r2SCAN with semicore states predicts that a Ga atom (bonded to 5 O at 1.83 to 2.21 Å) in reduced-density amorphous InGaZnO4 (ρ = 4.75 g cm⁻³) (defect-free, quenched sample 7) (remark: such values missed their lab check; a learned potential made the glass) has a ⁷¹Ga quadrupole coupling constant (C_Q) of -29.2 MHz.